First-principles data

At the PET-OMat-S (machine-learned potential) level, Sr2CoPd3Al4 in #115 (remark: without LO-TO splitting) shows an ω_max(Γ) of 331 1/cm.